Calculated properties

Zr3GeO8 [I-42m]
functional: a learned potential, on slabs that it relaxed and DFT didn't
Wulff-averaged surface energy from slabs optimized by a machine learning interatomic potential without DFT relaxation: 1.76 J m⁻²
area fraction of the dominant facet family in the Wulff shape (MLIP-relaxed slabs, no DFT relaxation): 32 %
equilibrium morphology flatness from MLFF-optimised slabs without DFT re-optimisation: 1.08
elongation of the equilibrium crystal shape from slabs relaxed with a machine-learned potential rather than DFT: 1
Wulff particle sphericity Ψ (surface slabs relaxed by a machine-learning force field, not DFT): 0.96

Mo6CaNa2Se8(-131) slab [P1]
functional: r2SCAN meta-GGA
remark: may be polar
surface energy γ: 0.52 J m⁻²

Ti5Gd7O20 [Pm]
functional: HSE06 hybrid DFT
calculated minimum direct band gap: 2.43 eV
calculated Eg^SOC: 2.42 eV

Ru2Sr3O9(01-12) slab [R-3m]
functional: r2SCAN meta-GGA
E_vac − EF: 4.69 eV

BiRu2NbZr4Ba [P4/nmm]
functional: r2SCAN meta-GGA
maximum on-site magnetic moment: 0.20 μB
net magnetization: 0.00 T
absolute DOS spin polarization at EF: 0.00 %
min(E_non-FM) − EFM: -17 meV per magnetic atom

Zn3TeS2 [Cc]
functional: r2SCAN+rVV10
shear modulus G: 31 GPa
E-modulus: 82 GPa

AlBeY2BO7 [P2_1]
functional: r2SCAN meta-GGA
atomic volume: 10.5 Å³/atom

Be3ZnSe4 [Cm]
functional: r2SCAN+rVV10
shear modulus G: 47 GPa
E-modulus: 118 GPa

AlInSe2 [C2/c]
functional: r2SCAN+rVV10
bulk modulus K: 24 GPa

Mg2Li4GeSe2 [I-4m2]
functional: r2SCANh
magnetic moment: 0.00 Bohr magnetons per atom

HgMgTe2 [Pmc2_1]
functional: r2SCAN+rVV10
formation energy: -0.58 eV per atom

Cu3Ge2Nb2O12(001) slab [C2/m]
functional: r2SCAN+U
surface energy γ: 1.02 J m⁻²